DFT results

Task: estimate the optB88-vdW+U result for CrVGe₂O₈ in #44 (remark: doubtful: it includes the strain energy of another functional's geometry).
Answer: energy of mixing from CrGeO4 and VGeO4 in the I41md structure 18.17 meV/atom